RbAuScTe$_3$ [No. 11] by r²SCAN+rVV10 => calculated band gap with SOC 0.00 eV
LiTlAgBr$_3$ [No. 11] by r²SCAN+rVV10 => mean Bader effective charge Q$_B$ of Li 0.91 e, mean Bader effective charge Q$_B$ of Tl 0.68 e, mean Bader effective charge Q$_B$ of Ag 0.42 e, mean Bader effective charge Q$_B$ of Br -0.67 e